| compound | space group | case | method | remark | result |
|---|---|---|---|---|---|
| lone Na adatom on a suspended 1T-PtSe₂ sheet, one layer thick, with a single Pt vacancy | - | at the top of the penetration barrier | r²SCAN+rVV10 | - | height above the mid-plane of the sheet -1.75 Å; Bader charge of Na 0.85 e; Hirshfeld magnetic moment of Na 0.01 μ_B; total spin moment of the cell 1 μ_B; minimum Na–Se separation 2.82 Å; minimum Na–Pt separation 2.90 Å |
| tetragonal Ti₂CN | I4₁/amd, #141 | Cu diffusion via vacancies, atomically ordered alloy, impurity substituting for titanium and paired with a vacant titanium site | RPBE on r²SCAN geometries | not checked against measurements; activation energies built on it missed their lab check | activation energy for migration in three dimensions 3.15 eV; highest transition-state energy among the impurity hops, referenced to the ground-state impurity–vacancy complex 0.74 eV |